Calculated properties

At the PBEsol level, a neutral tantalum vacancy defect (Va$_{\mathrm{Ta}}$) (next to 5 Si, 6 Ta and 4 V) in orthorhombic Ta$_5$V$_5$Si$_6$ (#38) (32-atom cell, chemical potentials of the pure elements) shows a defect formation energy of 2.91 eV. According to MACE-MPA-0 (machine-learned potential), a neutral C interstitial in MoN (Pm-3m) (24-atom cell, Mo-rich) has a defect formation energy of -0.05 eV. According to rev-vdW-DF2, a neutral native fluorine interstitial (F$_{\mathrm{i}}$) in trigonal ZrP$_2$O$_6$F$_2$ (#147) (33-atom cell, chemical potentials of the pure elements) has a defect formation energy of 0.05 eV. At the PBEsol level, a neutral Si-on-Ru antisite (site 1 of 3) in Ta2Ru3Si2 (R3m) (28-atom cell, from the pure elements) shows a defect formation energy of 3.37 eV.